Computed values

formula, space group, system, theory, calculated electronic gap between occupied and empty levels [eV], net spin magnetic moment per cell [μ_B], largest single-site spin moment (m_max) [μ_B]
tetragonal MnKF₃, I4/mcm, "Cu(Mn), 1 in 8", HISS, 3.973, 4, 4.452